| Formula | Symmetry | System | Method | Remark | Result | expt. |
|---|---|---|---|---|---|---|
| trigonal TiMoN$_{2}$ | P-3m1 | - | PET-OMat-S (machine-learned potential) | - | shear modulus (VRH average) 182.3 GPa; Young's modulus (Voigt–Reuss–Hill average) 454.4 GPa; elastic modulus C$_{11}$ 478.5 GPa; elastic modulus C$_{12}$ 154.3 GPa; elastic modulus C$_{13}$ 209.0 GPa; elastic modulus C$_{33}$ 624.1 GPa | - |
| B8 AlAs | - | - | PET-MAD-S 1.6 (machine-learned potential) | - | shear modulus (VRH average) 28.69 GPa; Young's modulus (Voigt–Reuss–Hill average) 77.80 GPa; elastic modulus C$_{11}$ 143.4 GPa; elastic modulus C$_{12}$ 63.63 GPa; elastic modulus C$_{13}$ 58.14 GPa; elastic modulus C$_{33}$ 162.4 GPa | AlAs (F-43m): shear modulus = 42.4 GPa, Young's modulus = 116 GPa |
| monoclinic Mo$_{4}$Se$_{4}$TeS$_{3}$ | Cm | - | PET-OMAD-S+D3(BJ) (machine-learned potential) | - | shear modulus (VRH average) 44.82 GPa; Young's modulus (Voigt–Reuss–Hill average) 111.3 GPa; Poisson's ratio (Hill) 0.242 | - |
| CuCl | Fm-3m | - | GFN1-xTB (tight binding) | - | shear modulus (VRH average) 25.37 GPa; Young's modulus (Voigt–Reuss–Hill average) 69.22 GPa; elastic modulus C$_{11}$ 140.5 GPa; elastic modulus C$_{12}$ 57.31 GPa; elastic modulus C$_{44}$ 18.02 GPa | CuCl (F-43m): shear modulus = 8.9 GPa, Young's modulus = 24.8 GPa |
| monoclinic HfNb$_{2}$TiO$_{8}$ | Pm | - | SevenNet-0 (machine-learned potential) | - | shear modulus (VRH average) 66.94 GPa; Young's modulus (Voigt–Reuss–Hill average) 180.6 GPa; Poisson's ratio (Hill) 0.349; longitudinal wave velocity of the polycrystalline aggregate 6.815 km s⁻¹; polycrystalline transverse sound velocity 3.285 km s⁻¹; elastic Debye temperature θ$_{D}$ 479.5 K | - |
| simple cubic Ge | - | - | PBE | doubtful: the k-mesh, or the interpolation on it, may be too coarse | shear modulus (VRH average) 24.32 GPa; Young's modulus (Voigt–Reuss–Hill average) 65.34 GPa; elastic modulus C$_{11}$ 155.9 GPa; elastic modulus C$_{12}$ 26.12 GPa | Ge (Fd-3m): shear modulus = 56.4 GPa (treated as isotropic solid), Young's modulus = 138 GPa |
| triclinic Sc$_{2}$GaAl$_{3}$N$_{6}$ | P-1 | - | PET-OMAD-S (machine-learned potential) | - | shear modulus (VRH average) 159.6 GPa; Young's modulus (Voigt–Reuss–Hill average) 385.9 GPa; frequency of the highest optical mode at Γ in the computed cell 761.0 1/cm; energy per atom referenced to the C2/m-ordered phase with 57% unlike pairs -18.90 meV atom⁻¹; Poisson's ratio (Hill) 0.209; longitudinal wave velocity of the polycrystalline aggregate 9.601 km s⁻¹ | - |
| pyrite-type TiO$_{2}$ | Pa-3 | - | PBEsol | - | shear modulus (VRH average) 107.4 GPa; Young's modulus (Voigt–Reuss–Hill average) 283.4 GPa; elastic modulus C$_{11}$ 432.3 GPa; elastic modulus C$_{12}$ 176.4 GPa; elastic modulus C$_{44}$ 95.53 GPa | TiO2 (rutile, P42/mnm): shear modulus = 108.1 GPa (isotropic polycrystalline average); TiO2 (tetragonal): Young's modulus = 283 GPa |
| trigonal ZrW$_{2}$MoN$_{4}$ | P3m1 | - | PET-OMAD-S (machine-learned potential) | - | shear modulus (VRH average) 213.2 GPa; Young's modulus (Voigt–Reuss–Hill average) 524.3 GPa; elastic modulus C$_{11}$ 527.4 GPa; elastic modulus C$_{12}$ 185.7 GPa; elastic modulus C$_{13}$ 208.9 GPa; elastic modulus C$_{33}$ 672.5 GPa | - |
| trigonal ordered In$_{0.5}$Ga$_{0.5}$Sb | P3m1 | - | PET-OMat-S (machine-learned potential) | - | shear modulus (VRH average) 21.03 GPa; Young's modulus (Voigt–Reuss–Hill average) 53.52 GPa; elastic modulus C$_{11}$ 68.45 GPa; elastic modulus C$_{12}$ 27.99 GPa; elastic modulus C$_{13}$ 19.26 GPa; elastic modulus C$_{33}$ 83.29 GPa | - |
| In5GaN6 | P31m | - | PET-OMAD-S (machine-learned potential) | - | shear modulus (VRH average) 57.54 GPa; Young's modulus (Voigt–Reuss–Hill average) 151.4 GPa; elastic modulus C$_{11}$ 219.0 GPa; elastic modulus C$_{12}$ 108.7 GPa; elastic modulus C$_{13}$ 83.51 GPa; elastic modulus C$_{33}$ 242.7 GPa | - |
| L12 Pt$_{3}$Zn | Pm-3m | with the lattice vectors of Pt$_{3}$Ag | PET-OMAD-S (machine-learned potential) | - | shear modulus (VRH average) 55.17 GPa; Young's modulus (Voigt–Reuss–Hill average) 150.1 GPa; elastic modulus C$_{11}$ 227.8 GPa; elastic modulus C$_{12}$ 155.0 GPa; elastic modulus C$_{44}$ 72.88 GPa; Poisson's ratio (Hill) 0.360 | - |
| monoclinic YScAl$_{2}$O$_{6}$ | P2$_{1}$/c | - | SevenNet-0+D3(BJ) (machine-learned potential) | - | shear modulus (VRH average) 67.49 GPa; Young's modulus (Voigt–Reuss–Hill average) 175.2 GPa | - |
| trigonal Zn$_{6}$S$_{3}$SeTe$_{2}$ | P3m1 | - | PET-OMat-S (machine-learned potential) | - | shear modulus (VRH average) 26.39 GPa; Young's modulus (Voigt–Reuss–Hill average) 68.09 GPa; elastic modulus C$_{11}$ 89.98 GPa; elastic modulus C$_{12}$ 38.06 GPa; elastic modulus C$_{13}$ 30.82 GPa; elastic modulus C$_{33}$ 107.7 GPa | - |
| monoclinic InGa$_{5}$Al$_{2}$P$_{8}$ | Cm | - | GFN1-xTB (tight binding) | - | shear modulus (VRH average) 37.41 GPa; Young's modulus (Voigt–Reuss–Hill average) 95.37 GPa | - |
| trigonal Ga$_{3}$P$_{2}$As | P3m1 | - | MACE-MPA-0 (machine-learned potential) | - | shear modulus (VRH average) 41.28 GPa; Young's modulus (Voigt–Reuss–Hill average) 105.2 GPa; elastic modulus C$_{11}$ 138.3 GPa; elastic modulus C$_{12}$ 50.37 GPa; elastic modulus C$_{13}$ 43.48 GPa; elastic modulus C$_{33}$ 146.2 GPa | - |